MnSiO4 [Cmmm, no. 65], neutral vacant Mn site, 36-atom cell, from the pure elements by LDA (remark: doubtful: it includes the strain energy of another functional's geometry) -> formation energy 8.83 eV
rutile GeO2 [P42/mnm], neutral O vacancy, 24-atom cell, O-rich by LDA (remark: doubtful: it includes the strain energy of another functional's geometry) -> formation energy 5.05 eV
GeSi2 [C2/m, no. 12], neutral Ge antisite on the Si site (next to 2 Ge and 2 Si), under -3% of biaxial strain in the (001) plane ({311} on the underlying cubic axes), 36-atom cell, Ge-rich by LDA -> formation energy 0.07 eV
α-molybdenum(IV) telluride, neutral F in an interstitial position, under +2% of biaxial strain in the (0001) plane, 24-atom cell, Te-rich by rev-vdW-DF2 -> formation energy -0.84 eV
HfNI (hafnium nitride iodide), neutral vacant Hf site in a sheet, under -2% of biaxial strain in its plane, 24-atom cell, from the pure elements by PBEsol -> formation energy 9.32 eV
InGaZnO4 [R3m], neutral Ga vacancy, 28-atom cell, from the pure elements by PET-OMat-S (machine-learned potential) -> formation energy 8.18 eV
GeSi8C3 [P3m1, no. 156], neutral vacant Si site (site 8 of 8), 36-atom cell, from the pure elements by SCAN (remark: doubtful: it includes the strain energy of another functional's geometry) -> formation energy 0.03 eV
ZrBeSi [P63/mmc, no. 194], neutral vacant Si site, 24-atom cell, from the pure elements by LDA (remark: doubtful) -> formation energy 3.84 eV
ordered Sn0.5Ge0.25Si0.25O2 [Cmm2, no. 35], neutral vacant Sn site (site 1 of 2), 24-atom cell, from the pure elements by MACE-MPA-0 (machine-learned potential) -> formation energy 10.41 eV
LuInAsCl, neutral In antisite on the Lu site in a sheet, 36-atom cell, from the pure elements by r2SCAN (remark: doubtful: it includes the strain energy of another functional's geometry) -> formation energy 3.28 eV
Si5C4Ge [Cm], neutral C vacancy (site 1 of 4), 30-atom cell, from the pure elements by vdW-DF2 (remark: doubtful: it includes the strain energy of another functional's geometry) -> formation energy 2.92 eV
Sc2Y2AlN5 [R3m], neutral Y vacancy (site 1 of 2), 30-atom cell, from the pure elements by PBEsol -> formation energy 8.56 eV